Calculated properties

Task: estimate the r²SCAN+D3(BJ)-ATM result for the B(C) defect (next to 3 V and 3 Zr) in trigonal Zr₃VIn₂C₂ (zirconium vanadium indium carbide) in P3m1, No. 156 (1 of 8 replaced) (remark: doubtful: the cells may be in different spin or electronic states, so their differences needn't come from the stated change).
Answer: substitution energy 0.47 eV

Q: What does DFT-HSE06 give for the (100) surface of Au3InSb2 in I4/mmm (4.0 Å film) (remark: doubtful)?
A: The density of states within about 0.2 eV of the Fermi level is 0.384 states/eV per atom.

Task: estimate the MACE-MPA-0 (machine-learned potential) result for orthorhombic La₂YRhPd₂Sn₃ in Amm2, No. 38.
Answer: shear modulus (Hill average) 34.63 GPa, Young's modulus (Hill average) 91.01 GPa, Poisson's ratio (Hill average) 0.314, longitudinal speed of sound in a polycrystal 3.959 km/s, transverse speed of sound in a polycrystal 2.062 km/s and elastic Debye temperature 239.7 K

Task: estimate the DFT-PBEsol result for the neutral v(P) defect in trigonal YCo₂P₂ (yttrium cobalt phosphide) in P3̄m1, No. 164 (30-atom supercell, referenced to the pure elements).
Answer: defect formation energy 4.45 eV

Task: estimate the r²SCAN+rVV10 result for the (110) face of orthorhombic intermetallic NbVMo₃ in Cmcm, No. 63 (8.5 Å thick film).
Answer: surface energy 3.39 J/m2

Task: estimate the HISS result for MgHgZnSe3 in P3m1.
Answer: calculated widest gap near the Fermi level 1.575 eV and calculated gap between filled and empty levels 1.575 eV

Task: estimate the DFT (LDA) result for the Ga(Ge) defect (next to 6 Co and 3 Ti) in trigonal TiCoGe (titanium cobalt germanide) in P31m, No. 157 (1 of 9 replaced).
Answer: density of states within about 0.4 eV of the Fermi level 0.795 states/eV per atom, spin polarisation near the Fermi level 0.91 %, net spin moment of the cell 0.538 μB and largest spin moment on one atom 0.072 μB

Task: estimate the mBEEF result for the (110) surface of Cs2HgF6 in Fm-3m (6.4 Å film) (remark: doubtful: the cells may be in different spin or electronic states, so their differences needn't come from the stated change).
Answer: density of states within about 0.2 eV of the Fermi level 0.874 states/eV per atom

Task: estimate the r²SCAN+rVV10 result for a neutral Bi vacancy (site 2 of 3) in PbBi3Fe3TiO12 in P1 (40-atom cell) (remark: not the ground state).
Answer: net spin moment of the cell 27 μB and largest spin moment on one atom 3.809 μB

Task: estimate the DFT-HSE06 result for a neutral Pd-on-P antisite in BaPdP in P-6m2 (24-atom cell) (remark: doubtful).
Answer: density of states within about 0.4 eV of the Fermi level 0.324 states/eV per atom

Q: What does DFT-r2SCAN give for NbZnGa in P4/nmm?
A: The volume is 15.5 Å³/atom.

Q: What does r²SCAN+rVV10 give for the neutral Ni(Pt) defect (next to 12 Pt) in hexagonal intermetallic Pt₃Ni in P6̄m2, No. 187 (Pt-rich case, periodic cell with 36 atoms) (remark: doubtful: it includes the strain energy of another functional's geometry)?
A: The defect formation energy is 0.03 eV.

Q: What does DFT (LDA) give for Sr substituting for Mg (4-fold site) in Mg3BN3 in P4/mmm (1 in 12) (remark: doubtful: it includes the strain energy of another functional's geometry)?
A: The substitution energy is 1.80 eV.

Task: estimate the BEEF-vdW result for the neutral v(Ag) defect (5-fold site) in tetragonal intermetallic Sr₂Ag₃AlSn₄ in P4̄m2, No. 115 (30-atom supercell, referenced to the pure elements) (remark: doubtful: it includes the strain energy of another functional's geometry).
Answer: defect formation energy 0.14 eV

Task: estimate the DFT-PBEsol result for the (100) surface of Pt2Au3Ag2 in C2/m (9.5 Å film).
Answer: density of states within about 0.2 eV of the Fermi level 0.526 states/eV per atom

Q: What does DFT-PBEsol give for the (100) face of monoclinic Sn₂MnTe₄ (tin manganese telluride) in C2/m, No. 12 (13.5 Å thick film)?
A: The surface energy is 0.33 J/m2.

Q: What does DFT-HSE06 give for the (100) surface of SrZnGa2Sn in Imm2 (4.5 Å film)?
A: The work function is 3.82 eV.

Q: What does DFT-r2SCAN give for Ta16V2N9 in C2/m (close pair)?
A: The shortest distance between the two V atoms is 2.936 Å.

Q: What does DFT-PBEsol give for the Mg(Ga) defect in monoclinic BiGaO₃ (bismuth gallium oxide) in P2₁/c, No. 14 (1 of 8 replaced)?
A: The net spin moment of the cell is 1 μB and the largest spin moment on one atom is 0.184 μB.

Q: What does HISS give for a thin (112̄0)-oriented layer of KCuTe (potassium copper telluride) (≈11-Å-thick layer, indices in the ordered crystal's lattice basis)?
A: The calculated band gap is 2.50 eV.

Q: What does WC give for the (112̄0) face of rhombohedral CsTlO₂ (cesium thallium oxide) in R3̄m, No. 166 (5.3 Å thick film)?
A: The ionization energy is 4.04 eV.

Q: What does DFT-PBEsol give for orthorhombic In₃BiTe₄ (indium bismuth telluride) in Pmmn, No. 59?
A: The density of states within about 0.4 eV of the Fermi level is 0.469 states/eV per atom.

Task: estimate the DFT-HSE06 result for monoclinic Ca₄Zn₂Cd₂AsP₃ in Pm, No. 6.
Answer: density 4.051 g/cm³, mean distance to the nearest neighbour 2.691 Å, lattice constant a 6.832 Å, lattice constant b 4.168 Å, lattice constant c 10.03 Å and β of the conventional cell 101.2 °

Task: estimate the GW (G0W0 from r²SCAN) result for the neutral v(O) defect (1-fold site) in trigonal TlAlMo₂O₈ (thallium aluminum molybdenum oxide) in P3̄m1, No. 164 (36 atoms per supercell) (remark: doubtful).
Answer: calculated widest gap near the Fermi level 3.626 eV

Task: estimate the TASK result for the Bi(Sn) defect in monoclinic ZnAl₂SnN₄ (zinc aluminum tin nitride) in Pm, No. 6 (1 of 4 replaced).
Answer: net spin moment of the cell 0.995 μB and largest spin moment on one atom 0.286 μB

Q: What does DFT-PBEsol give for the (101) surface of CeRuAsO in P4/nmm (10.8 Å film)?
A: The surface energy is 1.49 J/m2.

Q: What does TPSSh give for monoclinic In₄Al₂P₂Sb₃As in Pm, No. 6?
A: The calculated band gap is 0.76 eV.

Q: What does optB86b-vdW give for the neutral Ge(Pd) defect (next to 4 Ge, 4 Ni, 4 Pd and 1 Si) in tetragonal Pd₂Ni₂GeSi in P4mm, No. 99 (24-atom supercell, referenced to the pure elements) (remark: doubtful: it includes the strain energy of another functional's geometry)?
A: The defect formation energy is 2.72 eV.

Task: estimate the DFT-PBEsol result for the Au(Si) defect (next to 6 Co and 3 Ti) in hexagonal TiCoSi (titanium cobalt silicide) in P6̄2m, No. 189 (with 11.1% gold) (remark: doubtful: the average over energy may be far from the value at the Fermi level itself, and can even change the other way).
Answer: density of states within about 0.4 eV of the Fermi level 0.740 states/eV per atom

Task: estimate the r²SCAN+SOC result for the neutral Cᵢ defect in tetragonal intermetallic TiNbZn₂ in P4/mmm, No. 123 (32-atom supercell, referenced to the pure elements).
Answer: defect formation energy -0.22 eV

Task: estimate the DFT-r2SCAN result for the neutral Wᵢ defect in rhombohedral HfW₂C₂ (hafnium tungsten carbide) in R3̄m, No. 166 (35 atoms per supercell).
Answer: largest shift of a host atom 0.386 Å

Q: What does DFT-PBEsol give for the (100) face of tetragonal intermetallic Zr₃Al₂ in P4₂/mnm, No. 136 (11.4 Å thick film)?
A: The calculated band gap is 0.00 eV.
Experiment gives bulk Zr3Al2 (P42/mnm) a band gap of 0 eV (metallic, no gap).